Calculated properties

Task: estimate the harmonic transition-state theory on optB88-vdW//rev-vdW-DF2 result for the reaction SiH3Cl* → SiH2Cl* + H* on Si-terminated tetragonal WSi2(112) precovered with 12.9 O per nm² (1.24 nm² cell) (remark: the same calculation in rev-vdW-DF2 missed its lab check on clean surfaces' barriers; the surface itself rearranges; may include a further rebuilding of the surface).
Answer: 300 °C reverse rate constant per site at unit coverages, log10(k/s⁻¹) 0.7 and log10 of the reactive sticking probability at 300 °C, assuming no blocking by the layer -9.7

Task: estimate the HSE06 on r2SCAN geometries result for a Zn atom (bonded to 4 O; 2.50 Å from the defect) at interstitial H (charge +1; as a hydroxyl; nearest metals Zn at 2.3 Å, Zn at 2.5 Å, Zn at 2.5 Å, In at 2.6 Å and Zn at 2.7 Å) in amorphous indium zinc oxide with an atomic In:Zn ratio of 1:2 (remark: such values missed their lab check; a learned potential made the glass).
Answer: QCC C_Q for Zn-67 27.6 MHz

Q: What does r2SCAN+rVV10 give for Be on As's site in monoclinic As2Se3 (P21/c) (on the 4e site with 3 Se neighbours at a mean 2.42 Å)?
A: The QTAIM charge of the Be atom with the defect in the +1 charge state is 1.63 e, the QTAIM charge of the Be atom with the defect in the 0 charge state is 1.63 e and the QTAIM charge of the Be atom with the defect in the -1 charge state is 1.64 e.

Task: estimate the rev-vdW-DF2 result for CHCOH adsorbate on Al/Cu-terminated η2-CuAl(001) slab (axes b < c < a) (remark: this method missed its lab check).
Answer: adsorption energy ΔE_ads (exothermic negative) -2.61 eV and formation energy E_f with respect to gaseous CH4, H2O and H2 2.89 eV

Q: What does r2SCAN+rVV10 give for a surface O atom (bonded to 2 H and Hf; donating an H bond to F; 0.2 Å above the adsorbate-free surface's top heavy atom) beside reacted HF (split into F (on Hf) and H (on O)) on hydroxylated monoclinic HfO2(-111), with 2.3 terminal OH, 2.3 bridging OH and 2.3 H2O per nm² (coverage 0.76 per nm²) (remark: other products may be lower)?
A: The length of the shortest oxygen–hydrogen bond is 0.97 Å, the O-H bond length (max) is 0.99 Å, the length of the O–Hf bond is 2.29 Å and the d(H···F) of the donated H-bond is 1.69 Å.

Q: What does rev-vdW-DF2 give for the band of the rock of CH3 bonded to C (mixed with the C-C stretch of CH3 bonded to C; the 3rd highest in wavenumber of 3 such; 2 modes per cell) at the reacting site after the step AlMe2(OiPr) → AlMe(OiPr)* + Me* on clean Mo(110) surface (supercell cross-section 1.1 nm²) (remark: such values missed their lab check in r2SCAN+rVV10; the product may have lower forms)?
A: The intensity-weighted mean harmonic frequency is 888 cm-1.

Q: What does r2SCAN-D4//ωB97X-D3(BJ) give for the reactant adduct in the vapor-phase protolysis step WO2Cl2 + CH3CH2OH → WO2(CH3CH2O)Cl + HCl (singlet state) (remark: not checked against measurements)?
A: The enthalpy minus the summed enthalpies of the isolated reactants, all at 298 K is -54.4 kJ mol⁻¹.

Q: What does r2SCAN+rVV10 give for the band of the rock of CH3 bonded to Pt (mixed with the bend of CH bonded to two C and Pt; 5 modes per cell) at the reacting site after the step Pt(MeCp)Me3 → Pt(MeCp)Me2* + Me* on Ru(0001), with a quarter layer of O in hcp hollows (2×2) (1.0 nm² cell) (remark: such values missed their lab check in r2SCAN+rVV10; the product may have lower forms)?
A: The intensity-weighted mean harmonic frequency is 830 cm-1 and the harmonic frequency ω of the deuterated analog (D for H) is 618 cm-1.

Q: What does HSE06 give for a chlorine–tantalum defect pair (Cl_O–Ta_Zr) in m-zirconium dioxide (charge -1, spin 1/2, on the O site with 3 Zr at a mean 2.09 Å, about C1 symmetry, nucleus: Zr with 7 O at 2.07 to 2.30 Å, 3.39 Å from the atom with the most spin) (remark: hardly checked against measurements for such a metal; this charge is never the stable one; the isotropic part is numerically unsure by about 3 MHz; the isotropic part lacks core polarization)?
A: The isotropic ⁹¹Zr HFCC is -6.89 MHz.

Q: What does HSE06 give for an O vacancy near the interface of SiO2 deposited on the polar faces of Al0.25Ga0.75N (5.6 Å into a-SiO2 from interface 1, where SiO2 meets the metal-polar (0001) face of Al0.25Ga0.75N, site with 2 bonds to Si) (remark: one site in one model)?
A: The integrated spin density in charge state 0 is 0.00 μB and the shortest Si-Si distance across the vacancy in charge state 0 is 2.68 Å.

Task: estimate the HSE06 result for a chromium-on-magnesium substitution (Cr_Mg) in MgZn7Se8 (F-43m) (ordered structure, atoms exchanged with the bulk elements) (remark: a hybrid suits this metal reservoir poorly; not checked against measurements).
Answer: formation energy with the Fermi level at midgap 1.68 eV, most stable charge state with the Fermi level at midgap 0.00 e, E_f(q = +1, EF = E_VBM) 1.11 eV, E_f(q = 0, EF = E_VBM) 1.68 eV and E_f(q = -1, EF = E_VBM) 3.99 eV

Q: What does (RPA+rSE)@PBEsol//r2SCAN+rVV10 give for the reaction H2O(g) → O(surface) + H2(g) on diamond(111), with one H on each top C atom, after adsorbing 18.3 O per nm² (0.88 nm^2 surface supercell) (remark: r2SCAN+rVV10 missed its lab check on metals)?
A: The mean energy change of the reaction on going from zero to this coverage is 0.88 eV.

Q: What does HSE06 on r2SCAN+rVV10 geometries give for antipolar orthorhombic (Pbca) Hf0.5Zr0.5O2 doped with 6.25 cat.% Ca, charge-compensated by oxygen vacancies on 3.12% of the O sites (epitaxially strained to the (001) plane of the polar phase at +2% biaxial strain, in its own lowest-energy orientation, single Hf15Zr15Ca2O62 SQS) (remark: not checked against measurements)?
A: The film energy relative to the polar orthorhombic phase (Pca2_1) film is -23.2 meV per formula unit.

Task: estimate the r²SCAN result for an O atom (bonded to 1 Ga and 3 Zn; 3.97 Å from the defect) at an O vacancy (charge 0; the missing O was bonded to 1 Ga and 3 Zn; nearest metals Zn at 1.4 Å, Ga at 1.7 Å, Zn at 1.9 Å, Zn at 2.4 Å and Zn at 3.4 Å) in amorphous gallium zinc oxide with an atomic Ga:Zn ratio of 1:2 (remark: not checked against measurements; a learned potential made the glass; with the core hole its sign may differ).
Answer: O 1s binding energy shift without final-state effects, relative to the O average in the defect-free film 0.06 eV and initial-state O 1s core-level binding energy shift relative to the same atom in the defect-free structure 0.09 eV

Task: estimate the LAK on r2SCAN+rVV10 geometries result for the 2H polytype of MoTe2 (P63/mmc) with nitrogen replacing 6.25% of the tellurium (1.6×10²¹ dopant atoms per cm³) (layered bulk, neutral dopants in a periodic supercell, undoped r2SCAN+rVV10 lattice parameters, without SOC) (remark: not checked against measurements; one dopant per cell can't show mixed charge states).
Answer: number of delocalized host-band carriers per dopant atom 0.00

Task: estimate the r2SCAN+rVV10 result for the band of the Si-O stretch of OH bonded to Si (5 modes per cell) at the reacting site before the step O-H* + SiMe3(NMe2) → O-SiMe3* + HNMe2 on fully OH-passivated Si(111) (one group on each first-layer atom) (supercell cross-section 1.2 nm²) (remark: an idealized termination).
Answer: average length of the stretching bonds 1.672 Å and Cartesian spring constant between the bonded atoms along the internuclear axis 22.8 eV/Å²